- ZnInAsTe (Pca2₁, no. 29): HSE06 calculated least direct gap 1.22 eV, calculated band gap with spin-orbit coupling 1.01 eV
- SrCu₃Ga₂ (Cmcm, no. 63), (1 1 0) face: BEEF-vdW, on RPBE's structures (remark: relaxed again to a volume 8% larger than its try's) adsorption energy of OH by BEEF-vdW -1.34 eV, adsorption energy of Cl by BEEF-vdW -2.33 eV, adsorption energy of Cl less that of OH by BEEF-vdW -0.99 eV